First-principles data

Formula & Space group & Theory & Remark & Result \\
\hline
Cs$_2$U$_2$O$_7$ (caesium diuranate) & C2/m, no. 12 & r2SCAN with spin–orbit coupling & The undoped crystal's own electrons and holes change the coefficient by 10 μV/K or more up to 10¹⁸ per cm³ at 900 K, and the second set's often at heavier doping and lower temperature too. Those values hang on the gap, and on giving electrons and holes the same relaxation time. r2SCAN usually makes a gap too narrow. HSE06 gives these bands a gap of 2.96 eV & undoped carriers of each sign (900 K) 9.7e+16 per cm³ \\
Ca6Si2NF & Fm-3m & HSE06 with spin–orbit coupling & - & undoped carriers of each sign (300 K) 1.9e+13 per cm³; undoped carriers of each sign (600 K) 4e+16 per cm³; undoped carriers of each sign (900 K) 7.2e+17 per cm³ \\